Cu₂MoTi₃ (101) in P4/mmm, t_film = 11.8 Å by PBEsol → density of states N(E) averaged over approximately EF ± 0.2 eV 1.265 states/eV per atom
GaIrY (001) in Pnma, t_film = 11.5 Å by HSE06 → density of states N(E) averaged over approximately EF ± 0.2 eV 0.524 states/eV per atom